First-principles data

When wurtzite AlSb (P63mc, #186) is calculated with MPB, on r2SCAN+rVV10 with the gap of HSE06, the least pitch of two waveguides at 1550 nm is 1109 nm.